DFT results

orthorhombic BaCaGe (Pnma); r2SCAN meta-GGA; calculated density: 4.15 g/cc; energy above the convex hull of competing phases: -36 meV per atom; atomisation energy per atom: 3.38 eV atom⁻¹